Computed values

r²SCAN+rVV10 gives the reaction N-H* + Si(nPr)(OMe)3 → N-Si(nPr)(OMe)2* + MeOH (Si(nPr)(OMe)3 = trimethoxy(propyl)silane) on amorphous Si3N4 with 4.3 NH2 and 4.3 NH per nm² (1.16 nm² cell) (remark: its edge-sharing tetrahedra may be unusually reactive; one patch of a glass that a learned potential made; the slab has a lower form) a r(Si–N) for the bond formed, product structure of 1.70 angstrom.